Computed values

Within r²SCAN+D3(BJ)+SOC, alpha-O (C2/m) is found to have a largest on-site spin moment of 0.831 μ_B and a largest single-atom μ_orb (magnitude) of 0.001 μ_B. Ba₂V₃O₉ (P2₁) (+1.5% uniaxial strain along [001]) was studied in GGA-PBEsol, where its largest on-site spin moment equals 0.715 μ_B, its ΔE vs. the undeformed cell equals 0.926 meV atom⁻¹ and its σ_uniaxial (tensile > 0) equals 1.410 GPa.